Computed values

hybrid DFT (HSE06) run on La6SbBi5 (space group C2/m), Sn substituting for Bi (site 1 of 3), 1 in 15 finished: mean density of states in a window of roughly ±0.4 eV centred on EF = 0.201 states/eV per atom
DFT (PBEsol) run on NbW₇ (space group #123), Nb-site Hf (Hf_Nb), sublattice concentration 1/4 finished: mean density of states in a window of roughly ±0.4 eV centred on EF = 0.410 states/eV per atom
DFT-LDA run on Zr4FeGa (space group P4/mcc), neutral Zr vacancy, 24-atom cell finished: mean density of states in a window of roughly ±0.4 eV centred on EF = 1.202 states/eV per atom
DFT (r2SCAN) run on Co₉Se₈ (space group #139), neutral Se vacancy (V_Se) (4-fold site), supercell of 34 atoms (remark: doubtful) finished: mean density of states in a window of roughly ±0.4 eV centred on EF = 0.591 states/eV per atom, spin polarisation of the electronic states near the Fermi level = 8.12 %, net spin magnetization integrated over the cell = 4.204 μB, largest single-site spin moment (m_max) = 1.910 μB
optB88-vdW run on A15 Nb3Ge (space group Pm-3n), Ta substituting for Ge, 1 in 8 finished: mean density of states in a window of roughly ±0.4 eV centred on EF = 0.974 states/eV per atom
rVV10 run on Ta₂CrS₅Se (space group #8), Se-site Bi (Bi_Se), sublattice concentration 1/4 (remark: doubtful: the cell isn't fully relaxed) finished: mean density of states in a window of roughly ±0.4 eV centred on EF = 0.456 states/eV per atom, spin polarisation of the electronic states near the Fermi level = -40.23 %, net spin magnetization integrated over the cell = 6.938 μB, largest single-site spin moment (m_max) = 2.087 μB
rev-vdW-DF2 run on Al₃B₄N₆As (space group #160), B-site Ge (Ge_B) (site 1 of 4), 25% Ge-doped finished: mean density of states in a window of roughly ±0.4 eV centred on EF = 0.169 states/eV per atom
DFT (r2SCAN) run on BaMg₄Pd (space group #51), neutral Mg on the Pd site (Mg_Pd), supercell of 24 atoms finished: mean density of states in a window of roughly ±0.4 eV centred on EF = 0.589 states/eV per atom